Computed values

Substitutional Re solute on the Nb site at a coherent (112) twin boundary in columbium (#229) (translated along the interface relative to the ideal geometry) was studied in r2SCAN, where its Bader charge of Re (on the site nearest the fault plane) equals -1.54 e, its distance from Re to its nearest atom (on the site nearest the fault plane) equals 2.745 Å, its Bader charge of Re (far from the fault) equals -1.57 e, its distance from Re to its nearest atom (far from the fault) equals 2.791 Å and its relaxation volume (far from the fault) equals -4.4 Å³.

Re single atom on free-standing 1L h-BN with a four-atom vacancy cluster (one N plus three neighbours) whose 6 rim atoms are substituted by O (at its adsorption site) was studied in r2SCAN+rVV10, where its Bader charge of Re equals 0.06 e, its Hirshfeld moment of Re equals 4.95 μB, its net spin moment equals 5 μB, its shortest Re-O distance equals 3.45 Å and its shortest Re-B distance equals 3.73 Å.